Computed values

VIr–Si(111) interface by r2SCAN -> areal energy density of the interface 0.18 J/m^2
Nb5Si3 on In2AsP(001) by r2SCAN -> areal energy density of the interface 0.58 J/m^2
Hf2Pd–4H-SiC(000-1) interface by r2SCAN -> areal energy density of the interface 1.20 J/m^2
YTe on InGaAs2(001) by r2SCAN -> areal energy density of the interface -0.33 J/m^2
LaPt2–4H-SiC(000-1) interface by r2SCAN -> areal energy density of the interface 1.02 J/m^2
TiRe–4H-SiC(000-1) interface by r2SCAN -> areal energy density of the interface 2.10 J/m^2
Ho–CdSe(000-1) interface by r2SCAN -> areal energy density of the interface -2.93 J/m^2
Hf3Si2–CdTe(001) interface by r2SCAN -> areal energy density of the interface 0.67 J/m^2
PtSn4 on AlGaN2(000-1) by r2SCAN -> areal energy density of the interface 1.92 J/m^2
Ag–In2AsP(001) interface by r2SCAN -> areal energy density of the interface 0.71 J/m^2
LaCu2–InGaAs2(110) interface by r2SCAN -> areal energy density of the interface -1.09 J/m^2
NbRh on BP(001) by r2SCAN -> areal energy density of the interface 1.04 J/m^2
YGe on ZnS(110) by r2SCAN -> areal energy density of the interface -1.11 J/m^2
Y5Si3 on Si(001), with segregated As by r2SCAN -> areal energy density of the interface -0.04 J/m^2
TiSb on GaP(001) by r2SCAN -> areal energy density of the interface 0.43 J/m^2
Au2Ga on SiGe(110) by r2SCAN -> areal energy density of the interface 0.34 J/m^2